## amorphous Ga-Zn mixed oxide with a molar Ga-to-Zn ratio of 1:5, Zn atom (bonded to 4 O; 3.47 Å from the defect) at an O vacancy holding one H (charge -1; as H on metal; the missing O was bonded to 1 Ga and 3 Zn; nearest metals Ga at 1.6 Å, Zn at 1.8 Å, Zn at 2.1 Å, Zn at 2.7 Å and Ga at 3.2 Å)
r2SCAN results
remark: not checked against measurements; a learned potential made the glass; metals trap two of the electrons, and in HSE06 such forms are almost never as stable as charge +1; without the cell's charged background, about 0.2 eV higher per unit of positive charge; with the core hole its sign may differ
initial-state Zn 1s core-level binding energy shift relative to the Zn average in the defect-free film: -0.07 eV
initial-state Zn 1s core-level binding energy shift relative to the same atom in the defect-free structure: 0.02 eV

## Al interstitial in a-GeSe, q = +2 e, Fermi level in mid-gap, arithmetic mean over the global-minimum sites of the cells
HSE06 on r2SCAN geometries results
remark: not checked against measurements; a learned potential made the glass; charge or spin leaves the guest in some cells
solution energy (atomic Al reference): -3.81 eV

## wurtzite GaN alloyed with Mg and Ta at 4.17% and 2.08% of the cation sites, respectively, zero pressure, single Ga$_{45}$Mg$_2$TaN$_{48}$ SQS realization, uniform (no nucleation or domain walls) switching through the layered hexagonal structure
LDA results
remark: not checked against measurements
activation barrier for ferroelectric switching: 427.0 meV per formula unit
relative energy of the reversed state (initial state = 0, dopants not redistributed): 0.5 meV per formula unit
switched charge density along c divided by two (P$_s$): 134.8 μC/cm²

## the fifth intermediate in the aqueous cleavage of the Si-O bond of Si(NH2)2(OH)-OSiH3 (a cluster model of silicon oxynitride) by H3PO4 with H3O⁺, 3 further explicit waters, etchant at 1 mol/L, its parts already together, associative path; at this point: adduct
ωB97M-V/SMD//B3LYP-D4 results
Wiberg index of the scissile Si–O bond to the leaving group: 0.59
net atomic charge of the silicon centre from intrinsic atomic orbitals: 1.80 e
intrinsic atomic orbital (IAO) charge of the departing oxygen: -1.00 e

## [VO(C$_2$HO$_4$)(C$_2$H$_2$O$_4$)(OH)(H$_2$O)$_2$]+ (solvent: water), distorted octahedral, singlet, ligand bound by 2 carboxyl O, protonated at carboxyl O ×3; ligand, in any protonation state: oxalate
ωB97M-V/SMD//B3LYP-D4 with no outer waters results
smallest Wiberg index between vanadium and a coordinated carboxyl oxygen: 0.11
largest Wiberg index of the V–O bonds to carboxyl donor atoms: 0.63
V–O(oxo) WBI: 2.24
Wiberg bond index (WBI) between V and the hydroxo ligand: 1.13
lowest V–O(H2O) WBI: 0.33
max. WBI(V–OH2): 0.34

## monoclinic HfO$_2$, complex formed by a N atom occupying an O lattice site and a Li interstitial, charge -1, spin 1/2, on the O site with 4 Hf at a mean 2.20 Å, about C1 symmetry, nucleus: O with 4 Hf at 2.10 to 2.27 Å, 2.22 Å from the atom with the most spin
HSE06 results
remark: this charge is never the stable one; the sign means little, as η is near 1
quadrupolar coupling constant χ of oxygen-17: -0.41 MHz
asymmetry parameter η: 0.90

## surface reaction CH$_3$C(CH)N_ads → CH$_2$C(CH)N_ads + H_ads on CoSi$_2$(110), Co/Si termination
harmonic transition-state theory on RPBE//rev-vdW-DF2 results
log₁₀ of the forward rate constant k$_f$ (s⁻¹) at 200 °C: 2.3
log₁₀ of the forward rate constant k$_f$ (s⁻¹) at 300 °C: 4.1
log₁₀ of the forward rate constant k$_f$ (s⁻¹) at 400 °C: 5.3
lg(k$_{rev}$/s⁻¹) at 300 °C, site-normalised, unit coverages: 6.4

## Q³ α-cristobalite SiO$_2$(101) surface (4.9 SiOH nm⁻²), loss peak (mostly the O-H stretch of weakly hydrogen-bonded OH bonded to Si; the higher in wavenumber of 2 such) in the infrared difference spectrum (after less before, reacting groups only, field normal to the surface, 20 cm-1 line width) of the step O-Hf(C5H5)2Cl* + H2O → O-Hf(C5H5)2(OH)* + HCl (earlier: HfCp2Cl2 binds at O-H and loses Cl as HCl), computational cell 1.6 nm² in area
r2SCAN+rVV10 results
remark: not checked against measurements; the product may have lower forms
I$_{IR}$ lost per cell (one line of equal height): 4.6 km/mol

## Si, complex formed by substitutional Zn and a Cr interstitial, N↑ − N↓ equivalent to 3 μB at q = +1 and 4 μB at q = 0
HISS results
remark: from an extrapolated curve; such barriers missed their lab check, and real ones can be far lower
E$_b$,n (classical, CC diagram, q = +1 before capture): 1.41 eV

## antipolar Pbca ZrO$_2$ (010) slab in vacuum (6 cation layers), indexed with a = 10.1 Å, b = 5.3 Å, c = 5.1 Å, coverage of 5 H$_2$O per 51 Å² on each surface
one-shot HSE06 on r2SCAN+rVV10 orbitals and geometries results
remark: the same calculation in r2SCAN+rVV10 missed its lab check; the bare film is only metastable
ΔE$_{ads}$ per H$_2$O vs. the bare slab (exothermic if negative): -1.063 eV

## In/Cu(110) (single adatom)
transition-state theory on RPBE with r2SCAN+rVV10's prefactor results
remark: the same calculation in r2SCAN+rVV10 missed its lab check on barriers
single-path hopping rate in the second most favorable direction at 25 °C: 7500 s⁻¹
single-path hopping rate in the second most favorable direction at 100 °C: 390000 s⁻¹
single-path hopping rate in the second most favorable direction at 250 °C: 3.6e+07 s⁻¹
single-path hopping rate in the second most favorable direction at 400 °C: 4.3e+08 s⁻¹

## amorphous In-Ga-Zn oxide (In:Ga:Zn = 2:3:1), Ga atom (bonded to 5 O; 3.31 Å from the defect) at an O vacancy with one H 5.5 Å away (charge +1; as H on metal; the missing O was bonded to 1 In and 2 Ga; the metals nearest to the vacant site are Ga at 1.8 Å, Ga at 2.1 Å, In at 2.3 Å, Ga at 2.8 Å and Ga at 3.3 Å)
LAK on r2SCAN geometries results
remark: such values missed their lab check; a learned potential made the glass
⁷¹Ga quadrupolar coupling constant C_Q: -15.5 MHz

## amorphous indium tin zinc oxide (In:Sn:Zn = 3:1:2 in atomic ratio) with interstitial hydrogen, averaged over sites
DD-PBE0 results
remark: a learned potential made the glass; not checked against measurements; in r2SCAN it would probably ionise first at some sites; a larger cell would probably lower r2SCAN's barrier at some sites
lowest barrier for a single H hop between metal atoms, charge state -1: 0.82 eV

## H adatom on bare RuAl(110)
RPBE results
remark: the same calculation in r2SCAN+rVV10 missed its lab check on barriers
hopping barrier along the easiest diffusion direction: 0.348 eV
second-lowest directional hopping barrier for surface diffusion: 0.681 eV

## Al(C2H5)2(EtCp) adsorbed on Al-terminated NiAl(100)
r2SCAN+rVV10//rev-vdW-DF2 results
remark: the same calculation in rev-vdW-DF2 missed its lab check on binding energies; an adsorbate's ring lies on the surface, and has nearly left its metal; some starts fell apart, so it may be short-lived
Gibbs free energy change on adsorption (harmonic) at 200 °C and 10 Pa: -1.49 eV
Gibbs free energy change on adsorption (harmonic) at 300 °C and 10 Pa: -1.15 eV
Gibbs free energy change on adsorption (harmonic) at 400 °C and 10 Pa: -0.81 eV

## GaP, diffusion of interstitial Sn, path: the lowest for long-range travel, charge +2
r2SCAN results
remark: a rival form or path lies close; not checked against measurements
pressure derivative of the migration barrier, dE_m/dP: -0.5 Å3
rate of change of the diffusion barrier with equibiaxial tensile strain in the (001) plane, lowest value over orientations: -19 meV/%
highest slope of migration energy vs. tensile biaxial strain in the (001) plane among hop orientations: 48 meV/%
(∂E$_m$/∂ε)_min over orientations, uniaxial stress along [110], tension positive: -16 meV/%
max. dE_m/dε over orientations (uniaxial stress ∥ [110], tensile ε > 0): 45 meV/%

## IrSi [Pnma], Fe dissolved, chemical-potential range limited by precipitation of the pure elements or by vacancies forming spontaneously, without other compounds as competing phases
RPBE on r2SCAN geometries results
remark: not checked against measurements
activation energy for interstitial diffusion at equilibrium under Ir-rich conditions, referenced to the most stable site: 2.44 eV
activation energy for interstitial diffusion at equilibrium under Si-rich conditions, referenced to the most stable site: 3.77 eV

## AlN, complex formed by a S atom occupying a N lattice site and a Zn atom occupying an Al lattice site, charge +1, spin 1/2, about Cs symmetry, nucleus: Al with 4 N at 1.89 Å, 2.87 Å from the atom with the most spin
HSE06 results
remark: the isotropic part lacks core polarization
aluminum-27 A-tensor principal value closest to zero: 6.42 MHz
intermediate-magnitude principal component of A(²⁷Al): 6.43 MHz
principal ²⁷Al hyperfine coupling of largest magnitude: 7.63 MHz

## GaN, complex formed by a F atom occupying a N lattice site and a Sc atom occupying a Ga lattice site, N↑ − N↓ equivalent to 1 μB at q = +1 and 0 μB at q = 0
DD-r2SCAN results
remark: one charge is never the lowest (negative U); it has rearranged away from the named sites; such values missed their lab check
E(q = +1, R$_{eq}$ of q = 0) − E(q = +1, R$_{eq}$ of q = +1): 1.25 eV
Huang–Rhys factor S for relaxation in charge state +1 from the geometry of charge state 0: 49
effective vibrational quantum ħΩ at charge +1 along the generalized coordinate Q between charge states +1 and 0: 23 meV
E(q = 0, R$_{eq}$ of q = +1) − E(q = 0, R$_{eq}$ of q = 0): 0.97 eV
Huang–Rhys factor S for relaxation in charge state 0 from the geometry of charge state +1: 38
effective vibrational quantum ħΩ at charge 0 along the generalized coordinate Q between charge states +1 and 0: 23 meV

## Ru diffusion along the coincidence interface of Cu(111) with Ta-terminated WC-type TaN(0001), 4:3 coincidence cell, rotation angle 30°, TaN strained by -0.6% and -0.6%
PBEsol results
remark: the same calculation in r2SCAN missed its lab check; an idealized interface; may depend on the cell's width
diffusion activation energy along [-101], including any defect formation: 1.89 eV
diffusion activation energy along [1-21], including any defect formation: 1.89 eV
minimum activation energy over directions, referenced to bulk diffusion: -0.68 eV
Q$_{gb}$ − Q$_v$ + E$_{seg}$ (minimum over directions, E$_{seg}$ < 0 for segregation): -1.70 eV

## the gas-phase dissociation Y(NCO)3 → Y(NCO)2 + NCO
B2GP-PLYP-D3(BJ)//ωB97X-D3(BJ) results
remark: not checked against measurements
ΔE$_{diss}$(0 K): 5.39 eV

## 4H-SiC [P6$_3$mc], complex formed by a vanadium atom occupying a Si lattice site and a H interstitial, 4H polytype, charge -2, spin 1, on the quasi-cubic site of Si, about Cs symmetry, nucleus: Si with 4 C at 1.82 to 1.91 Å, 3.08 Å from the atom with the most spin, mean of 2 alike
HSE06 results
N↑ − N↓ in the atom's Voronoi cell: 0.005 electrons
integrated s spin density inside the atomic PAW sphere: 0.003 electrons
p-projected spin magnetization within the atom's PAW sphere: 0.003 electrons

## a-InGaZnO$_4$ surface at a coverage of 6.9 OH/nm², band of the Zn-O stretch of O bonded to Ga, In and Zn (mixed with the In-O stretch of O bonded to Ga, In and Zn; skeletal bend at Ga bonded to five O; one mode per cell) at the reacting site after the step O-H* + ZnEt2 → O-ZnEt* + C2H6, computational cell 1.2 nm² in area
r2SCAN+rVV10 results
remark: one small patch, and a learned potential made the glass; the product may have lower forms
average length of the stretching bonds: 1.874 Å

## HF$_2$⁻-mediated Hf–O bond cleavage in the Hf(OSiH$_3$)$_2$(OH)-OSiH$_3$ cluster model of hafnium silicate in aqueous solution, extra explicit waters: 3, etchant: 1 M, path: new group binds to the metal first
PBE0-D3(BJ)/SMD//B3LYP-D4 results
remark: this method missed its lab check; the metal has fewer neighbors than in many solids, so may react far more easily than its film; the metal may hold too few waters; ωB97M-V's barriers on metals are below measured ones; forms with a further bridge, which can be much lower, were left out
Δ‡G at 25 °C (greatest increase from the reactants or any preceding local minimum): 58.2 kJ/mol
log10 of the pseudo-first-order Eyring rate constant per bond in s⁻¹ at 25 °C and 1 mol/L etchant: 2.6

## bixbyite Y$_2$O$_3$, Ti atom occupying an Y lattice site, charge +2, spin 1/2, on the Y site with 6 O at a mean 2.28 Å, about C1 symmetry, nucleus: Ti with 5 O at 1.85 to 2.13 Å, part of the defect, 2.93 Å from the atom with the most spin
PBEsol on HSE06 geometries results
remark: not checked against measurements
nuclear quadrupole coupling constant C$_Q$ of ⁴⁷Ti: 16.3 MHz

## fourth transition state in the aqueous oxidation of the Ge-Si bond of Ge(OH)3-SiH3 (a cluster model of SiGe) by H2O2 with HF, 3 further explicit waters, etchant at 1 mol/L, its parts already together, multistep oxidation; at this point: Ge-O forms, O-O breaks and 2 H transfers
B3LYP-D4/C-PCM results
r(Ge–Si_leaving): 4.818 Å
imaginary frequency (absolute value): 491 cm⁻¹
length of the forming Ge–O bond: 2.319 Å
angle between the forming bond and the leaving-group bond: 51 deg

## Si$_3$N$_4$/Al$_{0.25}$Ga$_{0.75}$N (polar faces), Si atom (bonded to 4 N at 1.68 to 1.89 Å; 3.3 Å from the defect's centre; 5.0 Å into the amorphous Si3N4 from the interface at the N face (000-1) of Al0.25Ga0.75N) at an N vacancy (charge +3; 3.7 Å into the amorphous Si3N4 from the interface at the N face (000-1) of Al0.25Ga0.75N) in a stack
r2SCAN ΔSCF on HSE06 geometries results
remark: atoms' shifts narrowly missed their lab check; one small model of the interface; includes a wider rearrangement of the stack; atoms move off their sites; a bond of the stack has broken; the frozen core made Si's shifts 12% too large in test molecules
ΔE$_B$(Si 2p) relative to the same atom in the defect-free system: 1.33 eV

## α-Al$_2$O$_3$, Pd atom occupying an Al lattice site, charge 0, spin 1/2, about C1 symmetry, nucleus: O with 4 Al at 1.83 to 2.01 Å, 4.24 Å from the atom with the most spin
r2SCAN on HSE06 geometries results
quadrupolar coupling constant χ of oxygen-17: 2.07 MHz
N↑ − N↓ in the atom's Voronoi cell: 0.008 electrons

## thermal (non-plasma) ALD of nickel on Ni(111): Ni(Me-amd)2 followed by (CH3)2NNH2, doses: 10 Pa for 2 s then 100 Pa for 10 s, with 5 s purges, Me-amd: N,N'-dimethylacetamidinate
a mean-field microkinetic model on optB88-vdW//rev-vdW-DF2 (worse than guessing on published processes) results
remark: this model missed its lab check; the model has no sink for the precursor's carbon, so any that stays limits growth; no growth of Ni, with solid C favoured; that may be false, as this functional puts deposition too far uphill
net areal density of Ni atoms added per cycle at 100 °C: 0.00 atoms/nm²
net areal density of Ni atoms added per cycle at 200 °C: 0.00 atoms/nm²

## gas-phase protolysis Rh(hfac)(CO)2 + CH3CH(CH3)OH → Rh(CH3CH(CH3)O)(CO)2 + Hhfac, Hhfac: hexafluoroacetylacetone (enol), hfac: hexafluoroacetylacetonate
ωB97X-D3(BJ) results
entropy of activation at 298 K with respect to the free reactants (singlet channel, 1 bar standard state): -176.7 J/(mol K)
ZPVE term in the enthalpy barrier for the singlet channel with respect to infinitely separated reactants: -4.8 kJ/mol

## β-Si3N4(0001) with 6.0 NH2 and 6.0 NH per nm², reaction N-H* + W(NtBu)2(NMe2)2 → N-W(NtBu)(NHtBu)(NMe2)2* (addition across a double bond), 1.50 nm² cell
r2SCAN+rVV10 results
remark: not checked against measurements
activation energy E$_a$ measured from the adsorbed state: 1.83 eV
transition-state energy relative to the separated reactants: 0.99 eV
backward energy barrier: 1.05 eV
effective activation barrier E$_{eff}$ (maximum height of any state above any preceding state): 1.83 eV

## dissociation of adsorbed CH$_3$OH into adsorbed CH$_3$O and H on Ir(111) with 1.9 preadsorbed Cp ligands per nm², slab area 1.61 × 10⁻¹⁴ cm² per cell
RPBE//rev-vdW-DF2 results
remark: not checked against measurements; the layer has a lower arrangement that the search missed
energy change of the surface reaction, each species adsorbed on its own: 0.41 eV